DFT results

YWF6 [Fm-3m], +0.5% biaxial strain in the (001) plane / DFT (PBEsol) / density of states within about 0.2 eV of the Fermi level: 1.596 states/eV per atom / energy relative to the unstrained cell: 0.516 meV/atom / mean in-plane stress, positive in tension: 1.267 GPa
CoNiZnO4 [Imma] / PET-OMat-S (machine-learned potential) / lowest optical phonon at the zone centre (negative if imaginary): -132.0 cm⁻¹